Computed values

- CuScSi(112) in Pnma: r²SCAN work function Φ 4.09 eV
- Ti6PtSb in Pm-3, (201) surface: r²SCAN work function Φ 3.93 eV
- Zr3S in Cmcm, (010) surface: r²SCAN work function Φ 3.58 eV
- Ca5Sb3(10-12) in P63/mcm: GGA-PBEsol work function Φ 3.31 eV
- Ag6SbF12 in R-3, (0001) surface: r²SCAN work function Φ 6.18 eV
- Cr2Rh5(110) in C2/c: r²SCAN work function Φ 4.62 eV
- C4IrSc3(111) in C2/m: r²SCAN work function Φ 2.85 eV
- NbTi2Zn(100) in I4/mmm: r²SCAN work function Φ 3.91 eV